MoW$_2$TaP$_4$ (space group C2); PBEsol; elastic Debye temperature θ$_D$ 485.9 K